Simulation summary

[GGA-PBEsol] K4Au4SnGe in C2: density of states within about 0.2 eV of the Fermi level = 0.255 states/eV per atom
[SevenNet-0 (machine-learned potential)] Y4SiPTeSe in Imma, C2/m order with 100% unlike pairs: shear modulus (Hill average) = 30.60 GPa, Young's modulus (Hill average) = 79.61 GPa, highest zone-centre vibration of the computed cell = 299.7 cm⁻¹, energy relative to the P2/m order = 71.42 meV/atom, Poisson's ratio (Hill average) = 0.301, longitudinal speed of sound in a polycrystal = 4.629 km/s